First-principles data

When TaRh₂Al in P4/mmm is calculated with DFT (PBEsol), the electronic DOS in a window of about ±0.2 eV centered on the Fermi energy is 0.504 states/eV per atom, the mean carrier speed at the Fermi energy is 5.901 10⁵ m/s, the Hill shear modulus is 117.7 GPa, the VRH Young's modulus is 302.9 GPa, the stiffness matrix element C11 is 412.3 GPa and the stiffness matrix element C12 is 127.7 GPa.

We ran WC on Fe4Rh5Zn in P4/mmm and found that its electronic DOS in a window of about ±0.2 eV centered on the Fermi energy is 0.779 states/eV per atom, its spin polarisation near the Fermi level is -67.64 % and its largest on-site spin moment is 3.105 μB.

When the Ta₄Pt(100) surface in I4/m (3.5 Å film) is calculated with DFT (PBEsol), the electronic DOS in a window of about ±0.2 eV centered on the Fermi energy is 0.892 states/eV per atom.

When the Ta₂Nb₂CN₃(11-20) surface in P-3m1 (6.1 Å film) is calculated with HSE12, the electronic DOS in a window of about ±0.2 eV centered on the Fermi energy is 0.229 states/eV per atom.

We ran r2SCAN+rVV10 on the (100) surface of Cr3Pd7 in C2/m (13.5 Å film) (remark: not the ground state) and found that its electronic DOS in a window of about ±0.2 eV centered on the Fermi energy is 0.979 states/eV per atom, its spin polarisation near the Fermi level is 60.21 % and its largest on-site spin moment is 3.740 μB.

We ran HSE06 hybrid DFT on the B2 ScPt(110) surface (6.9 Å film) and found that its electronic DOS in a window of about ±0.2 eV centered on the Fermi energy is 0.576 states/eV per atom.

We ran DFT (PBEsol) on the (101) surface of U2Cu4As5 in I4/mmm (7.8 Å film) and found that its electronic DOS in a window of about ±0.2 eV centered on the Fermi energy is 1.192 states/eV per atom, its spin polarisation near the Fermi level is 86.06 % and its largest on-site spin moment is 1.707 μB.

We ran HISS on the Mg₂HfGa₅(100) surface in I4/mmm (6.0 Å film) and found that its electronic DOS in a window of about ±0.2 eV centered on the Fermi energy is 0.437 states/eV per atom.

When the (010) surface of TaRhGe in Pnma (3.8 Å film) is calculated with DFT (PBEsol), the electronic DOS in a window of about ±0.2 eV centered on the Fermi energy is 0.859 states/eV per atom.

When the fcc Co(111) surface (8.0 Å film) is calculated with DFT-LDA, the electronic DOS in a window of about ±0.2 eV centered on the Fermi energy is 0.838 states/eV per atom, the spin polarisation near the Fermi level is -59.68 %, the largest on-site spin moment is 1.690 μB and the orbital moment m_orb of the most strongly magnetic element is 0.053 μB.

When a (11-20)-oriented film of BaAg₂Al (about 11 Å thick (on the ordered crystal's own axes), with Li for the outermost Ag) is calculated with BLYP, the electronic DOS in a window of about ±0.2 eV centered on the Fermi energy is 0.754 states/eV per atom.

We ran vdW-DF-C09 on TiPt₂Zn₂ in C2/m and found that its electronic DOS in a window of about ±0.2 eV centered on the Fermi energy is 0.559 states/eV per atom.

We ran optB88-vdW on the CaY₂Au₃(101) surface in P4/mmm (10.1 Å film) and found that its electronic DOS in a window of about ±0.2 eV centered on the Fermi energy is 0.781 states/eV per atom.

We ran r2SCAN meta-GGA on the WCo₂Al(110) surface in P4/mmm (5.7 Å film) and found that its electronic DOS in a window of about ±0.2 eV centered on the Fermi energy is 0.858 states/eV per atom.

We ran optB86b-vdW on a nanosheet of NiSe in R-3m (1 layer) and found that its electronic DOS in a window of about ±0.2 eV centered on the Fermi energy is 0.820 states/eV per atom.

When a (0001)-oriented film of Ti₂W₃ (about 9 Å thick ({111} on the underlying cubic axes), with Ta for the outermost Ti) is calculated with v2-sregTM, the electronic DOS in a window of about ±0.2 eV centered on the Fermi energy is 0.768 states/eV per atom.

We ran DFT (PBEsol) on the CaCo₂As₂(101) surface in I4/mmm (3.7 Å film) and found that its electronic DOS in a window of about ±0.2 eV centered on the Fermi energy is 0.646 states/eV per atom and its largest on-site spin moment is 0.000 μB.

We ran HSE06 hybrid DFT on the Y₂Co₂Zn(100) surface in Immm (6.1 Å film) and found that its electronic DOS in a window of about ±0.2 eV centered on the Fermi energy is 0.600 states/eV per atom.

We ran r2SCAN meta-GGA on ordered InP₀.₂₅As₀.₇₅ in R-3m and found that its electronic DOS in a window of about ±0.2 eV centered on the Fermi energy is 0.531 states/eV per atom.

When Au5Cu in P-62m is calculated with optB88-vdW, the electronic DOS in a window of about ±0.2 eV centered on the Fermi energy is 0.309 states/eV per atom.

We ran r2SCAN+D3(BJ) on GeSeTe in Pmm2 and found that its electronic DOS in a window of about ±0.2 eV centered on the Fermi energy is 0.275 states/eV per atom and its mean carrier speed at the Fermi energy is 4.996 10⁵ m/s.

We ran r2SCAN meta-GGA on the AgPSe(100) surface in Pnma (12.3 Å film) and found that its electronic DOS in a window of about ±0.2 eV centered on the Fermi energy is 0.143 states/eV per atom.

When ZrAuGa in P6₃mc is calculated with r2SCAN+SOC, the electronic DOS in a window of about ±0.2 eV centered on the Fermi energy is 0.284 states/eV per atom.

When the LaCu₂GaSn(100) surface in P4/nmm (10.9 Å film) is calculated with HSE06 hybrid DFT, the electronic DOS in a window of about ±0.2 eV centered on the Fermi energy is 0.486 states/eV per atom.

When CuInSn in P42/mmc is calculated with r2SCAN+SOC, the electronic DOS in a window of about ±0.2 eV centered on the Fermi energy is 0.327 states/eV per atom.

We ran AM05 on Y3Pd2Al in P4/mmm and found that its electronic DOS in a window of about ±0.2 eV centered on the Fermi energy is 0.643 states/eV per atom.

When the ordered Ta₀.₅Nb₀.₅Co(010) surface in P2₁/m (3.9 Å film) is calculated with DFT-LDA, the electronic DOS in a window of about ±0.2 eV centered on the Fermi energy is 1.121 states/eV per atom.

When RuIr3Co in C2/m is calculated with DFT-LDA, the electronic DOS in a window of about ±0.2 eV centered on the Fermi energy is 1.089 states/eV per atom, the spin polarisation near the Fermi level is -4.11 % and the largest on-site spin moment is 1.313 μB.

When Ta2Rh2In in I4/mmm is calculated with DFT-LDA, the electronic DOS in a window of about ±0.2 eV centered on the Fermi energy is 0.727 states/eV per atom.

When the Sc₄ZrRh(110) surface in C2/m (12.6 Å film) is calculated with r2SCAN meta-GGA, the electronic DOS in a window of about ±0.2 eV centered on the Fermi energy is 1.054 states/eV per atom.

We ran r2SCAN+rVV10 on the Mg₂Si(100) surface in P4/nmm (10.3 Å film) and found that its electronic DOS in a window of about ±0.2 eV centered on the Fermi energy is 0.286 states/eV per atom.

When LaCuNiGe₂ in I-4m2 is calculated with WC, the electronic DOS in a window of about ±0.2 eV centered on the Fermi energy is 0.461 states/eV per atom.